First-principles data

Formula	Symmetry	System	Functional	Remark	Result
interstitial O in amorphous In-Ga-Zn oxide (In:Ga:Zn = 1:4:1)	-	at a site where it rests at charge 0 as a peroxide ion, with O bonded to Ga at 1.95 Å, Ga at 2.09 Å, and O bonded to Ga at 1.92 Å, Ga at 1.96 Å, Fermi level at the conduction band minimum, against ½O2	HSE06	a learned potential made the glass; not checked against measurements, and a related check on crystals missed; a single hole may be bound too weakly; one site in one model	E_f (q = -1) 0.03 eV
F-doped amorphous Ga-Zn-O (one F_O, Ga:Zn = 2:1)	-	for EF at the conduction band minimum and ½F2 and ½O2 reservoirs, at the oxygen site formerly bound to gallium at 1.84, 1.86 and 1.89 Å	HISS	a learned potential made the glass; not checked against measurements; one site in one model	E_f (q = +1) 1.08 eV
CH2C(C)O on Mo(111)	-	-	optB88-vdW//rev-vdW-DF2	the same calculation in rev-vdW-DF2 missed its lab check	E_f [CH4(g)/H2O(g)/H2(g) reference] 1.78 eV
Ir(hfac) adsorbed on Ir(111)	-	hfac: hexafluoroacetylacetonate	r²SCAN+rVV10//rev-vdW-DF2	the same calculation in rev-vdW-DF2 missed its lab check	ΔEf (vs. Ir(s), H2O(g), CH4(g), HF(g), H2(g)) 10.54 eV
CHC(C)O adsorbed on Rh(211)	-	-	optB88-vdW//rev-vdW-DF2	the same calculation in rev-vdW-DF2 missed its lab check	E_f [CH4(g)/H2O(g)/H2(g) reference] 3.48 eV
SiClN(CH3)2/Mo5Si3(110) (Si-terminated)	-	-	optB88-vdW//rev-vdW-DF2	the same calculation in rev-vdW-DF2 missed its lab check	ΔEf (references: CH4(g), NH3(g), SiH4(g), HCl(g), H2(g)) -0.66 eV
Cl-doped amorphous In-Zn-O (one Cl_O, In:Zn = 5:1)	-	site mean, EF set to the CBM, μ values = ½E(Cl2) and ½E(O2)	HSE06	a learned potential made the glass; not checked against measurements; some sites trap no further electrons	E_f (q = +1) 0.85 eV
peroxide O-O dimer (self-trapped holes, defect charge +2) in amorphous In-Zn-O (1:5 In:Zn)	-	on atoms within a few Å of an O site at the top of the valence band, originally bonded to Zn at 1.94 Å, Zn at 1.99 Å, Zn at 2.03 Å, Zn at 2.06 Å, Fermi level at the conduction band minimum, against the perfect film	HSE06 (relaxed in HSE06)	a learned potential made the glass; not checked against measurements, and a related check on crystals missed; one site in one model; includes a lasting rearrangement of the glass	E_f (q = +2) 3.24 eV
fluorine interstitial in low-density a-InGaZnO4 with a density of 5.53 g cm⁻³	-	fluoride site in the -1 state, F–cation distances 1.94 Å (Ga) and 2.17 Å (In), EF at the CB edge, ref. ½F2	DD-PBE0	a learned potential made the glass; not checked against measurements; one site in one model	E_f (q = -1) -4.01 eV
c-CH2CHCHCHCHCH/Ru(0001)	-	-	optB88-vdW//rev-vdW-DF2	the same calculation in rev-vdW-DF2 missed its lab check	formation energy referenced to gas-phase CH4 and H2 4.05 eV
self-trapped-hole peroxide state (q = +2) in a-In-Ga-Zn-O with In:Ga:Zn = 5:1:3	-	on atoms within a few Å of an O site at the top of the valence band, originally bonded to Zn at 1.98 Å, Ga at 1.99 Å, Zn at 2.16 Å, In at 2.16 Å, Fermi level at the conduction band minimum, against the perfect film	DD-PBE0	a learned potential made the glass; not checked against measurements, and a related check on crystals missed; one site in one model	E_f (q = +2) 3.04 eV
interstitial molecular N2 in amorphous indium gallium oxide (In:Ga = 3:1)	-	site next to a void, relaxing at q = 0 to an N2 molecule with one N–In bond of 2.41 Å and no metal bond on the other N, Fermi level at the CBM, referenced to gas-phase N2	HSE06	a learned potential made the glass; not checked against measurements; without dispersion; one site in one model	E_f (q = 0) 1.87 eV
N-doped amorphous In-Ga-O (one N_O, In:Ga = 2:1)	-	in place of an O atom that was bonded to Ga at 1.86 and 1.94 Å and In at 2.26 Å, Fermi level at the bottom of the conduction band, with 1/2 N2 and 1/2 O2 as references	HSE06	a learned potential made the glass; not checked against measurements, and a related check on crystals missed; a single hole may be bound too weakly; one site in one model	E_f (q = 0) 4.77 eV
an O vacancy near the interface of amorphous Al2O3 on amorphous InGaZnO4	-	4.2 Å into the amorphous Al2O3 from interface 2, at a site bonded to 3 Al, Fermi level at the VBM of amorphous InGaZnO4, against O2 molecules	HSE06	one site in one model; not converged with the cell's size; a lower structure may be missing; not checked against measurements	E_f (q = +2) -3.00 eV
interstitial molecular H2 in amorphous indium zinc oxide (In:Zn = 2:1)	-	EF at the conduction band minimum, H2 gas reservoir, average for sites adjoining voids	HSE06	a learned potential made the glass; not checked against measurements	formation energy (charge 0, where H2 splits as it settles) -0.20 eV; formation energy of intact H2 in charge state 0 0.36 eV
SiHCl2 adsorbed on Si-terminated tetragonal MoSi2(112) precovered with 16.9 Si per nm²	-	1.24 nm² cell	optB88-vdW//rev-vdW-DF2	the same calculation in rev-vdW-DF2 missed its lab check on clean surfaces; the surface itself rearranges; the layer rearranges into a lower form than its reference; the layer has a lower arrangement that the search missed	E_f [HCl(g)/SiH4(g)/H2(g) reference] -2.71 eV
surface-bound Ti(N(CH3)2) on the silicon/titanium-terminated (0001) facet of Ti5Si3	-	-	rev-vdW-DF2	this method missed its lab check; the program warned about an electronic state	formation energy (reference phases: Ti(s), CH4(g), NH3(g), H2(g)) 0.24 eV
a Si vacancy near the interface of pseudomorphic Si0.75Ge0.25 on Si(001)	-	4.8 Å into the Si0.75Ge0.25 from interface 1, at a site bonded to 4 Si, Fermi level at the VBM of Si0.75Ge0.25, against Si	r2SCAN	one site in one model; a nearby site is lower; a lower state of another sort isn't counted; includes a wider rearrangement of the stack; not checked against measurements	E_f (q = -1) 3.83 eV
substitutional fluorine impurity (F_O) in amorphous Ga2O3	-	site mean, EF set to the CBM, μ values = ½E(F2) and ½E(O2)	DD-PBE0	a learned potential made the glass; not checked against measurements	E_f (q = +1) 0.98 eV; E_f (q = -1) -0.11 eV
SiH2/NiSi2(111) (Si-terminated)	-	-	optB88-vdW//rev-vdW-DF2	the same calculation in rev-vdW-DF2 missed its lab check	formation energy referenced to gas-phase SiH4 and H2 -0.25 eV
CoSi2	Fm-3m	neutral cobalt-site vacancy (V_Co), Δμi ≤ 0 and vacancy E_f ≥ 0 as the only bounds on the rich limits, no limits from other compounds	RPBE on r²SCAN geometries	not checked against measurements	E_f (Co-rich) 2.05 eV; E_f (Si-rich) 0.81 eV
incorporated water (one molecule, as H2O or two hydroxyls) in amorphous In-Ga-Zn-O with [In]:[Ga]:[Zn] = 3:1:1	-	at a site beside a void where it rests at charge 0 as two hydroxyls, with O bonded to In at 2.15 Å, In at 2.19 Å, In at 2.23 Å, and O bonded to Ga at 2.14 Å, In at 2.25 Å, In at 2.32 Å, Fermi level at the conduction band minimum, against water vapour	HISS	a learned potential made the glass; not checked against measurements, and a related check on crystals missed; without dispersion; one site in one model	E_f (q = 0) -1.32 eV
CH3N(CH)CH2CN(CH3)CH3 on Ni(111)	-	-	optB88-vdW//rev-vdW-DF2	the same calculation in rev-vdW-DF2 missed its lab check	E_f [CH4(g)/NH3(g)/H2(g) reference] 5.77 eV
cyclo[CH2CH2CH2CH2CH2CH] adsorbed on Si-terminated C54-TiSi2(111)	-	-	RPBE//rev-vdW-DF2	the same calculation in rev-vdW-DF2 missed its lab check	formation energy referenced to gas-phase CH4 and H2 5.50 eV
RhF2 on Al/Rh-terminated RhAl(110)	-	-	optB88-vdW//rev-vdW-DF2	the same calculation in rev-vdW-DF2 missed its lab check	formation energy E_f with respect to solid rhodium and gaseous HF and H2 -0.55 eV
CCHCHCHC* on ScSi(010) (Sc/Si termination, cell with c < a < b)	-	-	optB88-vdW//rev-vdW-DF2	the same calculation in rev-vdW-DF2 missed its lab check	formation energy referenced to gas-phase CH4 and H2 5.67 eV
Hf(NH)F4 on Hf/N-terminated HfN(100)	-	-	r²SCAN+rVV10//rev-vdW-DF2	the same calculation in rev-vdW-DF2 missed its lab check; the program warned about an electronic state	formation energy (reference phases: Hf(s), HF(g), NH3(g), H2(g)) -12.98 eV
interstitial molecular N2 in amorphous indium gallium oxide (In:Ga = 1:1)	-	site: beside a void, form at q = 0: N2 molecule, metal bonds: none on either N, EC − EF = 0 eV, reference: N2(g)	HSE06	a learned potential made the glass; not checked against measurements; without dispersion; one site in one model	E_f (q = 0) 1.54 eV
CH3C(CH)NH2 on Al/Ni-terminated NiAl(110)	-	-	RPBE//rev-vdW-DF2	the same calculation in rev-vdW-DF2 missed its lab check	E_f [CH4(g)/NH3(g)/H2(g) reference] 4.21 eV
Hf	P63/mmc	neutral monovacancy (V_Hf)	r2SCAN	not checked against measurements	formation energy 2.52 eV
CHCHCC/β-Mo2N(001) (mixed Mo/N termination)	-	-	optB88-vdW//rev-vdW-DF2	the same calculation in rev-vdW-DF2 missed its lab check	formation energy referenced to gas-phase CH4 and H2 4.24 eV
incorporated water (one molecule, as H2O or two hydroxyls) in amorphous In-Ga-Zn-O with [In]:[Ga]:[Zn] = 1:3:6	-	at a site beside a void where it rests at charge 0 as two hydroxyls, with O bonded to Zn at 1.95 Å, Zn at 1.99 Å, Ga at 2.29 Å, and O bonded to Zn at 1.95 Å, Zn at 2.02 Å, Fermi level at the conduction band minimum, against water vapour	DD-PBE0	a learned potential made the glass; not checked against measurements, and a related check on crystals missed; without dispersion; one site in one model	E_f (q = 0) -0.59 eV